Calculated properties

Formula; Case; Theory; Remark; log10(kf/s⁻¹) at 100 °C starting from the adsorbed pre-reaction complex; log10(kf/s⁻¹) at 200 °C starting from the adsorbed pre-reaction complex; log10(kf/s⁻¹) at 300 °C starting from the adsorbed pre-reaction complex; log10(kf/s⁻¹) at 400 °C starting from the adsorbed pre-reaction complex
α-cristobalite SiO2(101) with 4.9 single silanols per nm²; reaction O-H* + AlH3(NEtMe2) → O-AlH2(NEtMe2)* + H2 (first ligand exchange), 1.63 nm² cell; transition-state theory on r2SCAN+rVV10; this method missed its lab check on barriers; 6.0; 7.3; 8.1; 8.7